compound  system  functional  remark  result
Cl-capped (001) face of silicon with 2×1 periodicity  band of the Ge-Cl stretch of Cl bonded to Ge (one mode per cell) at the reacting site before the step H(g) + Cl* → HCl(g) (at a surface Ge atom next to Si), lateral cell size 2.4 nm²  PBEsol  -  harmonic frequency ω 392 cm^-1
amorphous SiO2 with 4.1 OH per nm²  band of the antisymmetric deformation of SiH3 bonded to O (2 modes per cell) at the reacting site after the step O-H* + SiH3(NiPr2) → O-SiH3* + HNiPr2, 1.5 nm² cell  rev-vdW-DF2  such values missed their lab check in r2SCAN+rVV10; one small patch, and a learned potential made the glass; the product may have lower forms  intensity-weighted average harmonic wavenumber 923 cm^-1